Simulation summary

Rb2SrCaAsP (space group No. 6) by r2SCAN+D3(BJ) => conduction-band effective mass 0.27 m_0
ytterbium(II) iodide (space group No. 62), same cell size and shape as EuI2 by DFT-HSE06 => conduction-band effective mass 0.29 m_0
C31H19N3 (space group No. 9), at 3 GPa by r2SCAN+D3(BJ) => conduction-band effective mass 4.16 m_0
IrSi4O10 (space group No. 130) by vdW-DF2 (remark: doubtful) => conduction-band effective mass 5.52 m_0
In5Ga3S8 (space group No. 156) by DFT (LDA) => conduction-band effective mass 0.15 m_0
lithium tantalate (space group No. 227) by DFT-PBEsol => conduction-band effective mass 0.67 m_0
Ga3Al2P4As (space group R3m), +1.5% biaxial strain in the (0001) plane, other dimensions held by DFT-PBEsol (remark: doubtful) => conduction-band effective mass 0.36 m_0
K2AgBr7 (space group No. 139) by DFT-HSE06 => conduction-band effective mass 0.30 m_0
K2CaPbI6 (space group Fm-3m) by DFT-HSE06 => conduction-band effective mass 0.33 m_0
WCl6 (space group R-3) by HSE06+D3 (remark: doubtful) => conduction-band effective mass 1.35 m_0
In6AlAs2P5 (space group No. 8) by DFT-r2SCAN => conduction-band effective mass 0.08 m_0
MgTe (space group F-43m), at 1.5 GPa by BLYP => conduction-band effective mass 0.18 m_0
Ba4AgGaO6 (space group No. 63), at 20 GPa by DFT-PBEsol => conduction-band effective mass 0.62 m_0
SrPtH4 (space group Immm), +2.25% shear strain between [001] and [100] by HISS => conduction-band effective mass 0.30 m_0
NaLi3O4 (space group No. 2), P-1-type order, 56% pairs of dissimilar atoms by DFT-PBEsol => conduction-band effective mass 1.08 m_0
MgSc2SiO6 (space group No. 148) by r2SCAN+rVV10 => conduction-band effective mass 1.89 m_0
Ba5P2OSe (space group No. 123) by MS1 => conduction-band effective mass 0.37 m_0
SnGeSTe (space group No. 6), uniaxial strain ε = +1.5% along [010] by DFT-PBEsol => conduction-band effective mass 0.28 m_0
Rb2LiPF6 (space group Fm-3m) by DFT-r2SCAN (remark: doubtful) => conduction-band effective mass 1.49 m_0
HgBi2O4 (space group No. 12) by r2SCAN+rVV10 (remark: doubtful: it relaxed to a cell whose proportions differ from the given one's by over 8%) => conduction-band effective mass 0.83 m_0
ScBiO4 (space group No. 65), at 6 GPa by DFT-r2SCAN => conduction-band effective mass 0.27 m_0
InAl5P2As4 (space group No. 156), at 2 GPa by DFT-r2SCAN => conduction-band effective mass 0.34 m_0
LiCuPb2Cl6 (space group No. 146) by DFT-r2SCAN => conduction-band effective mass 1.06 m_0
InAlTe2 (space group I-42d) by mBJ+SOC => conduction-band effective mass 0.43 m_0
NaCaPbNbO6 (space group No. 216) by TASK => conduction-band effective mass 0.29 m_0
Zr3Si3N8 (space group No. 146) by DFT-PBEsol => conduction-band effective mass 1.05 m_0
Pb3MgS4 (space group No. 123), (001) plane strained biaxially by +2% by HLE16 => conduction-band effective mass 0.27 m_0
TaNb2VO10 (space group No. 8), at 2 GPa by DFT-PBEsol (remark: doubtful) => conduction-band effective mass 0.63 m_0
Ag3TaSSe3 (space group No. 160), (11-20) plane strained biaxially by +1% by DFT-r2SCAN => conduction-band effective mass 0.51 m_0
Ge2Se5 (space group No. 12) by mTASK => conduction-band effective mass 0.28 m_0
NaHgSe (space group No. 12), under uniaxial strain of +2% in the [001] direction, other dimensions fixed by DFT-r2SCAN => conduction-band effective mass 0.37 m_0
Bi2Si3O9 (space group P63/m), -0.75% biaxial strain in the (10-10) plane by DFT-PBEsol => conduction-band effective mass 0.85 m_0